Computed values

r²SCAN predicts that NbV5AuSn (space group Pmm2) has a mean atomic volume of 15.8 Å³/atom. r2SCAN+rVV10 predicts that Au$_2$SbO$_3$ (space group P2$_1$/c) has a volumetric mass density of 11.74 g/cc, a formation energy ΔE$_{cp}$ relative to the most competing phases of 51 meV/atom, a cohesive energy of 4.01 eV atom⁻¹ and an electronic density of states at the Fermi level N(E$_F$) of 0.14 per eV per atom. r²SCAN predicts that TiMnGe (space group P-62m) has a shear modulus G of 76 GPa and an elastic modulus (E) of 186 GPa. r²SCAN gives SnGe$_7$P$_{16}$ (space group Pm) a volumetric mass density of 3.36 g/cc and a cohesive energy of 3.52 eV atom⁻¹. r²SCAN predicts that CuPdO2 (space group Pmm2) has a magnetic moment of 0.00 Bohr magnetons per atom. LDA+U predicts that Sr$_2$RhO$_5$ (space group Pna2$_1$) has a spin-spiral wavenumber q (generalised Bloch theorem) of 382 ° per nm. r²SCAN gives Fe$_2$UO$_6$ (space group P$\bar{3}$1m) a volumetric mass density of 7.19 g/cc, a formation energy ΔE$_{cp}$ relative to the most competing phases of 44 meV/atom and a cohesive energy of 5.87 eV atom⁻¹. r²SCAN gives the (20-21) surface of WOs3 (space group P63/mmc) an E$_{surf}$ of 3.54 J/m². r²SCAN gives Ti$_5$B$_6$ (space group Cmmm) a formation energy of -0.95 eV atom⁻¹. r2SCAN+U predicts that MnNbO$_4$ (space group I4$_1$md) has a mean atomic volume of 11.2 Å³/atom. r²SCAN predicts that HoRh3B (space group Pm-3m) has a K$_0$ of 199 GPa. r²SCAN predicts that Ba$_3$IrO$_6$ (space group C2/m) has a maximum atomic magnetic moment μ$_{max}$ of 1.19 μB, a μ$_{0M}$ of 0.00 T and an energy advantage of parallel spin alignment over the best alternative arrangement of -28 meV per magnetic atom. r²SCAN gives Ca3O2 (space group Pmmn) a volumetric mass density of 2.69 g/cc, a formation energy ΔE$_{cp}$ relative to the most competing phases of 44 meV/atom, a cohesive energy of 4.92 eV atom⁻¹ and an electronic density of states at the Fermi level N(E$_F$) of 0.18 per eV per atom. r²SCAN predicts that Fe$_2$SnGe (space group P3m1) (remark: the magnetic order is undecided) has a maximum atomic magnetic moment μ$_{max}$ of 2.68 μB, a μ$_{0M}$ of 0.51 T, a spin polarization ratio at the Fermi energy (absolute value) of 7 % and an energy advantage of parallel spin alignment over the best alternative arrangement of -4 meV per magnetic atom. r2SCAN+rVV10 gives CoNb4SiTe2Se2 (space group Ibam) a mean atomic volume of 22.4 Å³/atom. r²SCAN predicts that VMoC (space group Pmn2$_1$) has a magnetic moment of 0.00 Bohr magnetons per atom. r2SCAN+U gives FeMoF$_6$ (space group P$\bar{3}$m1) a magnetic moment of 0.08 Bohr magnetons per atom. r²SCAN predicts that CeIr2 (space group Fd-3m) (no spin) has a shear modulus G of 75.6 GPa and an elastic modulus (E) of 203 GPa. r²SCAN gives GdGaO$_2$ (space group Pmmn) a formation energy of -2.61 eV atom⁻¹. r²SCAN gives Zr$_7$Ir$_2$B$_{10}$ (space group Cmmm) a formation energy of -1.00 eV atom⁻¹. r2SCAN+rVV10 gives BiSnF5 (space group P21/c) a formation energy of -2.56 eV atom⁻¹. r²SCAN predicts that CoZn$_2$ (space group I4/mmm) has a maximum atomic magnetic moment μ$_{max}$ of 1.57 μB, a μ$_{0M}$ of 0.00 T, a spin polarization ratio at the Fermi energy (absolute value) of 0.00 % and an energy advantage of parallel spin alignment over the best alternative arrangement of -62 meV per magnetic atom. r²SCAN predicts that HfTiCrMn$_3$ (space group R$\bar{3}$m) has a formation energy of -0.12 eV atom⁻¹. r²SCAN predicts that Cs$_3$TmSb$_2$ (space group Ibam) has a mean atomic volume of 50.3 Å³/atom.